Formula, Symmetry, Theory, Remark, top zone-centre optical mode [cm^-1]
AlIn4P2Sb3, "Cm, no. 8", PBEsol, without LO-TO splitting, 335
Pb3Zn2S5, C2/m, PBEsol, without LO-TO splitting, 349
InPdCa4, "C2/c, no. 15", PBEsol, without LO-TO splitting, 217
Sn6InNi4, "I-42m, no. 121", PET-OMat-S (machine-learned potential), without LO-TO splitting, 215
CuAg5, "P-3m1, no. 164", PBEsol, without LO-TO splitting, 211
GaNiPt4, "Cmmm, no. 65", PET-OMat-S (machine-learned potential), without LO-TO splitting, 234
AgRuScY, "P4mm, no. 99", PBEsol, without LO-TO splitting, 262
GaInIr2, "P4/mmm, no. 123", PBEsol, without LO-TO splitting, 229